Compound, Symmetry, Theory, Result
TlCr2Cl6, P21/m, r²SCAN+U+rVV10, density of states at the Fermi level 0.29 per eV per atom
Ba4SrPt, Cmcm, r²SCAN, logarithmic volume derivative of the magnetic moment -0.33; hydrostatic bulk modulus 13.0 GPa
SrPdAgGa2, P4/nmm, r²SCAN, Ga 4p electron count per atom (filled states) 2.4; band center ε_4p − EF of occupied Ga states -2.55 eV
Na6CaI8, Fm-3m, r²SCAN+rVV10, enthalpy of formation -1.55 eV/atom
TlAlSiO4, Pnma, r²SCAN, Si 3p electron count per atom (filled states) 0.9; occupied Si 3p band center relative to the valence band maximum -4.04 eV; O 2p electron count per atom (filled states) 5.2; occupied O 2p band center relative to the valence band maximum -2.34 eV
BiFe(SeO3)3, P212121, r²SCAN+U, elastic stiffness constant C44 15.5 GPa; elastic stiffness constant C55 36.2 GPa; elastic stiffness constant C66 41.5 GPa
Rh4SnGe3, Pm, r²SCAN, imaginary part of the interband dielectric function at 0.5 eV 21; imaginary part of the interband dielectric function at 0.75 eV 12; imaginary part of the interband dielectric function at 1 eV 11; imaginary part of the interband dielectric function at 1.25 eV 14; imaginary part of the interband dielectric function at 1.5 eV 18; imaginary part of the interband dielectric function at 2 eV 19
Ca4Zn2Ga, R-3m, r²SCAN, "ωp 3.09 eV; root-mean-square Fermi velocity 3.97 ×10⁵ m/s; λ × ρ0 23.0 ×10⁻¹⁶ Ω m²; ωp,min 3.07 eV; ħω_p (max) 3.10 eV; ρ0λ along the best axis 21.9 ×10⁻¹⁶ Ω m²"